CCrNNb in P3m1, No. 156 by PBE → near-Fermi-level density of states (DOS, window half-width ≈ 0.2 eV) 0.235 states/eV per atom, average band velocity magnitude at E_F 2.598 10⁵ m/s, Voigt–Reuss–Hill shear modulus 202.9 GPa, aggregate Young's modulus Y (VRH) 501.3 GPa, elastic modulus C11 533.5 GPa, elastic modulus C12 198.7 GPa
AlAuI4 in R-3m, No. 166 by PBE+D3(BJ) → near-Fermi-level density of states (DOS, window half-width ≈ 0.2 eV) 0.907 states/eV per atom